DFT results

When the gas-phase reaction Al(NEt2)3 + NH3 → Al(NH2)(NEt2)2 + HNEt2 is calculated with ωB97M(2)//PBE0-D3(BJ) (remark: not checked against measurements; the saddle lies below the separated products; the reactants first form a complex; the barrier from the reactants' complex may be much higher), the ΔH^‡ at 298 K for one step, referenced to isolated reactants is -27.0 kJ/mol.